{"formula": "V_O–H complex with a single H in low-density a-InGaZnO4 (density 5.24 g/cm³)", "case": "q = +1, H–Ga = 1.58 Å, nearest O at 2.61 Å from H", "xc": "r2SCAN meta-GGA", "remark": "a learned potential made the glass; this method's wavenumbers just missed their lab check", "highest harmonic wavenumber of H [cm-1]": 1771, "Bader charge of H [e]": -0.42}